{"formula": "Pb4S3Se", "sg": "Pmmm, no. 47", "xc": "WC", "mean atomic volume [A^3/atom]": 26.9}
{"formula": "CaZr2Ir2", "sg": "I4/mmm", "case": "-3% biaxial strain in the (001) plane", "xc": "PET-OMAD-S (machine-learned potential)", "mean atomic volume [A^3/atom]": 21.2}